{"formula": "ordered Hf0.5Zr0.5O2", "sg": "#4", "case": "B_Zr center, an ordered alloy, with the pure elements as reservoirs", "xc": "DFT-HSE06", "remark": "a hybrid suits this metal reservoir poorly; not checked against measurements", "formation energy for EF in the middle of the band gap [eV]": 5.41, "lowest-formation-energy charge state at midgap [e]": -1, "formation energy E_f of the defect with charge +3 for a Fermi level at the top of the valence band [eV]": 3.81, "formation energy E_f of the defect with charge +2 for a Fermi level at the top of the valence band [eV]": 4.91, "formation energy E_f of the defect with charge -1 for a Fermi level at the top of the valence band [eV]": 8.28}
{"formula": "bare Cu(111) slab", "case": "ethanol adsorbed, 0.88 nm² cell", "xc": "optB88-vdW//r²SCAN+rVV10", "remark": "not checked against measurements", "non-dissociative adsorption energy (negative if bound) [eV]": -0.53}